DFT results

Sr3Sn2O7 [Cmcm]
functional: hybrid DFT (HSE06)
optical dielectric constant: 3.61
refractive index: 1.90
linear birefringence: 0.017
below-bandgap Fresnel reflectance: 0.096
optical polarizability: 18.9 Å³ per formula unit

BaIn$_{2}$Te$_{4}$ [I422, tetragonal]
functional: hybrid DFT (HSE06)
optical dielectric constant: 7.45
refractive index: 2.73
linear birefringence: 0.433
below-bandgap Fresnel reflectance: 0.215
optical polarizability: 42.6 Å³ per formula unit

pyrochlore thulium stannate
functional: hybrid DFT (HSE06)
optical dielectric constant: 3.82
refractive index: 1.95
linear birefringence: 0.000
below-bandgap Fresnel reflectance: 0.104
optical polarizability: 15.8 Å³ per formula unit

NiIrF$_{6}$ [R$\bar{3}$, rhombohedral]
functional: r2SCAN+U and HSE06
optical dielectric constant: 2.85
lattice contribution to the permittivity ε$_{latt}$: 1.90
refractive index: 1.69
linear birefringence: 0.032
below-bandgap Fresnel reflectance: 0.065
optical polarizability: 8.82 Å³ per formula unit

SrIn$_{2}$Se$_{4}$ [Cccm, orthorhombic]
functional: hybrid DFT (HSE06)
optical dielectric constant: 6.01
refractive index: 2.45
linear birefringence: 0.354
below-bandgap Fresnel reflectance: 0.177
optical polarizability: 30.3 Å³ per formula unit

Na$_{4}$Li$_{5}$(BO$_{3}$)$_{3}$ [C2/c, monoclinic]
functional: DFT (r2SCAN)
optical dielectric constant: 2.43
lattice contribution to the permittivity ε$_{latt}$: 5.71
refractive index: 1.56
linear birefringence: 0.024
below-bandgap Fresnel reflectance: 0.048
optical polarizability: 16.1 Å³ per formula unit

NaUO$_{2}$(BO$_{3}$) [Pbcm, orthorhombic]
functional: hybrid DFT (HSE06)
optical dielectric constant: 3.06
refractive index: 1.75
linear birefringence: 0.162
below-bandgap Fresnel reflectance: 0.074
optical polarizability: 10.4 Å³ per formula unit

Sr$_{2}$Mn$_{2}$SnO$_{8}$ [C2/m, monoclinic]
functional: r2SCAN+U and HSE06
optical dielectric constant: 4.23
lattice contribution to the permittivity ε$_{latt}$: 7.94
refractive index: 2.06
linear birefringence: 0.384
below-bandgap Fresnel reflectance: 0.120
optical polarizability: 21.5 Å³ per formula unit